Simulation summary

- MgPtCu2 [P4/mmm, no. 123]: TM ΔH_f -0.33 eV atom⁻¹
- NbVRe2 [Fm-3m]: PBEsol ΔH_f -0.26 eV atom⁻¹
- ZnGe [Cm, no. 8]: PET-MAD-S 1.6 (machine-learned potential) ΔH_f 0.19 eV atom⁻¹
- Sc2InAlN4 [C2/m]: PET-OMAD-S+D3(BJ) (machine-learned potential) ΔH_f -1.39 eV atom⁻¹
- Sc6In4GaSn [I4/mmm, no. 139]: PBEsol ΔH_f -0.54 eV atom⁻¹
- NiSn2 [Fm-3m, no. 225]: HSE06 ΔH_f -0.19 eV atom⁻¹
- Zr4RuPd [P4/mmm, no. 123]: r2SCAN ΔH_f -0.48 eV atom⁻¹
- Sc2Cu3Ga [R-3m, no. 166]: OFR2 (remark: doubtful: it includes the strain energy of another functional's geometry) ΔH_f -0.36 eV atom⁻¹